ordered Sn0.25Si0.25Ge0.5 in Fmm2, +2% biaxial strain parallel to (001) by GGA-PBEsol -> density of states within about 0.2 eV of the Fermi level 0.080 states/eV per atom, energy relative to the unstrained cell 6.239 meV/atom, mean in-plane stress, positive in tension 1.883 GPa
MnP-type NiGe, uniaxial strain ε = -1% along [010] by DFT-LDA -> density of states within about 0.2 eV of the Fermi level 0.264 states/eV per atom, energy relative to the unstrained cell 0.382 meV/atom, uniaxial stress, positive in tension -1.136 GPa
PdPTe in Cm, uniaxial strain ε = -2% along [100] by DFT-LDA -> density of states within about 0.2 eV of the Fermi level 0.445 states/eV per atom, mean Fermi velocity 7.422 10⁵ m/s, energy relative to the unstrained cell 1.304 meV/atom, uniaxial stress, positive in tension -0.926 GPa
WMoRu2Co4 in Amm2, +3% biaxial strain in the (001) plane, other dimensions held by WC -> density of states within about 0.2 eV of the Fermi level 0.880 states/eV per atom
MoTiN in I-4m2, +1.6% biaxial strain parallel to (001) by revPBE -> density of states within about 0.2 eV of the Fermi level 0.570 states/eV per atom
MnCr3Te4 in P2/m by r²SCAN -> density of states within about 0.2 eV of the Fermi level 0.495 states/eV per atom, spin polarisation near the Fermi level 36.46 %, largest spin moment on one atom 4.073 μB
hcp Ti, uniaxial strain ε = +3% along [11-20] by GGA-PBEsol -> density of states within about 0.2 eV of the Fermi level 1.123 states/eV per atom, mean Fermi velocity 2.687 10⁵ m/s, energy relative to the unstrained cell 4.797 meV/atom, uniaxial stress, positive in tension 2.794 GPa
Sc4C2Ge in R3m by rev-vdW-DF2 -> density of states within about 0.2 eV of the Fermi level 0.810 states/eV per atom
Zr2TiPtSi4 in Pm by GGA-PBE -> density of states within about 0.2 eV of the Fermi level 0.456 states/eV per atom
CrZrN2 in P-3m1 by PW91 (remark: not the ground state) -> density of states within about 0.2 eV of the Fermi level 0.329 states/eV per atom, mean Fermi velocity 3.603 10⁵ m/s, spin polarisation near the Fermi level 44.26 %, largest spin moment on one atom 2.382 μB
NiAs-type NiTe in P63/mmc by GGA-PBEsol -> density of states within about 0.2 eV of the Fermi level 0.596 states/eV per atom, mean Fermi velocity 4.929 10⁵ m/s
TeSe3 in P4/mmm, uniaxial strain ε = +1.6% along [001] by r²SCAN+D3(BJ) -> density of states within about 0.2 eV of the Fermi level 0.507 states/eV per atom, uniaxial stress, positive in tension 1.207 GPa